First-principles data

r²SCAN+rVV10 gives Si₂Cl₆-adsorbed hydroxylated bixbyite Y₂O₃ (111) surface, 3.1 bridging OH groups/nm² (coverage 0.52 per nm², intact) (remark: partly dissociated, with a bond stretched by over 18%; at best metastable, as a reacted form is lower in r2SCAN+rVV10) a sum of the net atomic Bader charges over the adsorbate of -0.10 e and an adsorption-induced vacuum level shift of 0.90 eV. RPBE gives a single Mo adatom on Co(0001) with Ge in a quarter of its top layer (remark: the same calculation in r2SCAN+rVV10 missed its lab check on metal adatoms; functionals disagree on its spin; the added element's arrangement is assumed) an energy of adsorption from the free atom (negative for stable adsorption) of -2.847 eV.